Simulation summary

With PBEsol, we obtain for InZr₂N MAX phase (biaxial ε∥ = +0.75%, (0001) plane) (remark: without LO-TO splitting) a top optical phonon of 519 cm-1.